Calculated properties

the RPA on a reaction (on r2SCAN's orbitals, with some energies from r2SCAN) run on γ-Nb5Si3, reaction: uptake_O2 (remark: from its rivals) finished: energy given off on taking up O2 by the RPA = 7.83 eV per molecule
the RPA on a reaction (on r2SCAN's orbitals, with some energies from r2SCAN) run on ZrGeSi [Cmcm], reaction: uptake_O2 (remark: from its rivals) finished: energy given off on taking up O2 by the RPA = 9.29 eV per molecule